[PBE] KRh2S2 (I4/mmm): maximum local magnetic moment = 0.43 μB, magnetisation μ0M = 0.13 T, magnitude of the spin polarization at the Fermi level = 34 %, energy gain of the FM state over the most stable alternative spin configuration = 0.0 meV per magnetic atom